Simulation summary

Zr4Ir2In5 (P2/m) | r2SCAN | DOS at E<sub>F</sub>: 0.36 per eV per atom
VFe<sub>3</sub>Pt<sub>4</sub> (Pmma) | r2SCAN | volume per atom: 14.0 Å^3/atom
La<sub>3</sub>Y<sub>2</sub>ScTe<sub>6</sub> (C2/m) | r2SCAN+rVV10 | mean Bader basin volume V<sub>Bader</sub> of La: 24.9 Å^3 | mean Bader basin volume V<sub>Bader</sub> of Y: 17.1 Å^3 | mean Bader basin volume V<sub>Bader</sub> of Sc: 13.1 Å^3 | mean Bader basin volume V<sub>Bader</sub> of Te: 40.8 Å^3
USb (uranium monoantimonide) (R-3m) | r2SCAN+rVV10 | imaginary part of the interband dielectric function at 3 eV: 12 | imaginary part of the interband dielectric function at 5 eV: 9.8
C<sub>16</sub>H<sub>14</sub>Cu<sub>2</sub>I<sub>2</sub>N<sub>4</sub>S<sub>2</sub> (P2<sub>1</sub>/c) | r2SCAN+rVV10 shifted to the HSE06 gap | long-wavelength limit of the optical refractive index n<sub>∞</sub>: 1.99 | electronic contribution to the dielectric constant: 3.94 | refractive index at a wavelength of 589 nm: 2.08 | birefringence in the long-wavelength limit: 0.204 | birefringence Δn at 589 nm: 0.199 | energy at which direct absorption first reaches 1 per micrometre: 2.58 eV
Sc<sub>2</sub>Mg<sub>2</sub>Au<sub>3</sub> (R-3m) | r2SCAN | mean Bader charge on scandium atoms: 1.62 e | mean Bader charge on magnesium atoms: 1.56 e | mean Bader charge on gold atoms: -2.12 e
MgTa<sub>3</sub>B<sub>8</sub> (P6/mmm) | r2SCAN | absorption cross section per unit volume of a small sphere in water from 400 to 700 nm: 17 μm²/μm³ | absorption cross section per unit volume of a small sphere in water from 700 to 1350 nm: 3.4 μm²/μm³
KVSe2 (R-3m) | HSE06 | calculated minimum direct band gap: 1.74 eV
LiSr<sub>2</sub>InB<sub>4</sub>O<sub>10</sub> (P2<sub>1</sub>/c) | r2SCAN with spin–orbit coupling | valence-band spin splitting: 0.00 meV | k-linear spin-splitting coefficient of the valence band: 0.00 eV Å | conduction-band spin splitting: 0.00 meV | k-linear conduction-band spin-splitting coefficient: 0.00 eV Å
SrCa<sub>2</sub>RhO<sub>6</sub> (P2<sub>1</sub>/c) | r2SCAN | B<sub>0</sub>: 106 GPa
ZnAs2 (P21/c) | r2SCAN | energy separation ΔE to the next valence band: 0.00 eV
Ba<sub>2</sub>PdAg<sub>3</sub>Bi<sub>4</sub> (P-4m2) | r2SCAN+rVV10 | V<sub>zz</sub>(Ba): -1.26 ×10²¹ V/m² | asymmetry parameter η of the Ba EFG tensor: 0.11 | absolute value of the nuclear quadrupole coupling constant of barium: 7.20 MHz | highest ν<sub>NQR</sub>(Ba): 3.61 MHz | V<sub>zz</sub>(Pd): 0.66 ×10²¹ V/m² | asymmetry parameter η of the Pd EFG tensor: 0.00